{"compound": "(110)-oriented cubic Ba₇KNb₄O₂₄Sc₄ surface", "space_group": "P4̄3m, cubic", "method": "r²SCAN", "surface formation energy [J/m2]": 1.38}
{"compound": "Zr3GaN", "space_group": "Cmcm", "system": "(130) surface", "method": "r²SCAN", "surface formation energy [J/m2]": 1.77}
{"compound": "(112̄0)-oriented rhombohedral Al₄F₁₅Ir surface", "space_group": "R3̄c, rhombohedral", "method": "r²SCAN", "surface formation energy [J/m2]": 1.13}
{"compound": "(112)-oriented tetragonal AsB₅P₄ surface", "space_group": "I4̄, tetragonal", "method": "r²SCAN+rVV10", "surface formation energy [J/m2]": 2.37}
{"compound": "(310)-oriented tetragonal NbS₂ surface", "space_group": "I4/m, tetragonal", "method": "GGA-PBEsol", "surface formation energy [J/m2]": 0.38}
{"compound": "(100)-oriented tetragonal GaGe₂Lu₃Mg₂O₁₂ surface", "space_group": "I4₁/a, tetragonal", "method": "r²SCAN", "surface formation energy [J/m2]": 2.12}
{"compound": "(211̄)-oriented triclinic FeGeSi₃₀ surface", "space_group": "P1, triclinic", "system": "non-spin-polarized", "method": "r²SCAN", "remark": "may be polar", "surface formation energy [J/m2]": 1.52}
{"compound": "TiS3", "space_group": "P21/m", "system": "(201) surface", "method": "r²SCAN+rVV10", "surface formation energy [J/m2]": 0.34}
{"compound": "(0001)-oriented trigonal Sb₄Te surface", "space_group": "P3̄m1, trigonal", "method": "r²SCAN+D4", "surface formation energy [J/m2]": 0.15}
{"compound": "(111)-oriented cubic As₇Mo₆Ni₁₆ surface", "space_group": "Fm3̄m, cubic", "system": "non-spin-polarized", "method": "r²SCAN", "surface formation energy [J/m2]": 1.52}
{"compound": "(110)-oriented monoclinic BiK₃O surface", "space_group": "C2/m, monoclinic", "method": "r²SCAN+rVV10", "surface formation energy [J/m2]": 0.35}
{"compound": "(113̄)-oriented monoclinic F₂InO₄ScSr₂ surface", "space_group": "P2₁/c, monoclinic", "method": "r²SCAN", "surface formation energy [J/m2]": 0.85}
{"compound": "(001)-oriented monoclinic Cs₂Cu₄MoSe₄Te₄Ti surface", "space_group": "C2, monoclinic", "method": "r²SCAN", "surface formation energy [J/m2]": 0.16}
{"compound": "(110)-oriented cubic Ag₃CdO₄ surface", "space_group": "P4̄3n, cubic", "method": "r²SCAN", "surface formation energy [J/m2]": 0.87}
{"compound": "(010)-oriented orthorhombic Bi₂O₆Te surface", "space_group": "P2₁2₁2₁, orthorhombic", "method": "r²SCAN", "surface formation energy [J/m2]": 0.44}
{"compound": "LaCeLuPN5", "space_group": "Fmmm", "system": "(102) surface", "method": "r²SCAN", "surface formation energy [J/m2]": 1.74}